Calculated properties

Crystal & Space group & Functional & Result \\
\hline
Nb$_{5}$GaGe$_{2}$ & No. 140 & r²SCAN & quadrupole coupling size (Ge) 35.5 MHz; highest NQR line (Ge) 5.87 MHz \\
Ba$_{2}$MgZn$_{3}$Ge$_{4}$ & No. 115 & r²SCAN & quadrupole coupling size (Mg) 3.18 MHz; highest NQR line (Mg) 0.954 MHz \\
BaCa$_{2}$Ga$_{2}$Al$_{3}$ & No. 194 & r²SCAN & quadrupole coupling size (Ca) 0.064 MHz; highest NQR line (Ca) 0.014 MHz; field gradient Vzz (Ga) -2.97 ×10²¹ V/m²; field gradient's asymmetry (Ga) 0.00; quadrupole coupling size (Ga) 12.3 MHz; highest NQR line (Ga) 6.13 MHz \\
BaAu$_{2}$O$_{2}$ & No. 141 & r²SCAN & quadrupole coupling size (O) 5.27 MHz; highest NQR line (O) 1.56 MHz \\
C$_{16}$H$_{14}$Br$_{2}$CuN$_{2}$O$_{4}$ & No. 15 & r²SCAN+rVV10 & quadrupole coupling size (Cu) 26.2 MHz; highest NQR line (Cu) 14.5 MHz; field gradient Vzz (Br) 74.0 ×10²¹ V/m²; field gradient's asymmetry (Br) 0.07; quadrupole coupling size (Br) 552 MHz; highest NQR line (Br) 276 MHz \\
Fr$_{2}$LiMnO$_{4}$ & No. 36 & r²SCAN+U & quadrupole coupling size (Mn) 5.15 MHz; highest NQR line (Mn) 1.53 MHz \\
V$_{2}$CoPd & No. 123 & r²SCAN & quadrupole coupling size (Co) 14.8 MHz; highest NQR line (Co) 2.83 MHz; field gradient Vzz (Pd) 3.94 ×10²¹ V/m²; field gradient's asymmetry (Pd) 0.13; quadrupole coupling size (Pd) 62.8 MHz; highest NQR line (Pd) 18.8 MHz \\
LaZnTl & No. 194 & r²SCAN & quadrupole coupling size (Zn) 18.3 MHz; highest NQR line (Zn) 5.49 MHz; field gradient Vzz (Tl) 8.62 ×10²¹ V/m²; field gradient's asymmetry (Tl) 0.00 \\